Computed values

- V_O near the a-SiO₂/a-InGaZnO₄ interface, 0.3 Å deep in a-SiO₂, measured from interface 1: r²SCAN (remark: one site in one model; one charge is only metastable; a nearby site is lower; a lower state of another sort isn't counted; the same calculation in HSE06 missed its lab check) ε(+2/+1) − E_VBM, a-InGaZnO₄ 1.91 eV, ε(+2/0) − E_VBM, a-InGaZnO₄ 1.69 eV